MACE-MPA-0 (machine-learned potential) gives Y2Ir2Cu (Immm) (-3% uniaxial strain along [010]) a lowest ω_opt(Γ) (< 0 if imaginary) of 79.54 cm^-1.

DFT-HSE06 gives CsRbLi2S2 (cesium rubidium lithium sulfide) (P4mm, #99) a lowest ω_opt(Γ) (< 0 if imaginary) of 63.62 cm^-1.

DFT-r2SCAN predicts that Ba2IrZnO6 (Fm-3m) (at 3 GPa) (remark: not the ground state; without LO-TO splitting) has a highest-frequency Γ mode without LO–TO splitting of 750 cm^-1.

DFT (LDA) predicts that the Ba-Mg-Ga-Sn compound BaMgGaSn2 (I-4m2, #119) has an E_f of -0.48 eV atom⁻¹.

DFT-PBEsol predicts that Ba2BrCIN2 (Cm, #8) has a Debye temperature ΘD from the average sound velocity of 145.6 K.

DFT-PBEsol gives the Ag-La-Y compound AgLa2Y (P4mm, #99) (remark: without LO-TO splitting) a highest-frequency Γ mode without LO–TO splitting of 118 cm^-1.

RPA@r2SCAN gives CsIrS2 (cesium iridium sulfide) (R3m, #160) an E_f of -0.86 eV atom⁻¹.

DFT-PBEsol gives the Ta-Nb-W-Mo compound TaNbWMo (F-43m, #216) an E_f of -0.12 eV atom⁻¹.

MGGAC gives WSnO4 (tungsten tin oxide) (Cmmm, #65) a calculated band gap Eg of 0.00 eV. In experiments on WSnO4 (β, P213), the band gap is 2.7 eV (approximate).

DFT-PBEsol gives the Ca-Li-Pd compound Ca8LiPd3 (P422, #89) a bulk modulus B of 34 GPa.

DFT-r2SCAN predicts that InGaS2 (P21/m) has a harmonic mean of the directional hole effective masses of 0.751 m_0.

r2SCAN+D3(BJ) gives HfSnPtSe6 (hafnium tin platinum selenide) (R3, #146) (at a pressure of 3 GPa) a unit cell dimension a of 6.403 angstrom, a unit cell dimension c of 17.43 angstrom, a ρ_calc of 7.775 g/cc, an avg. NN distance rNN of 2.554 angstrom, a min. Hf–1NN distance of 2.659 angstrom and a longest Hf bond length in the first coordination shell of 2.673 angstrom.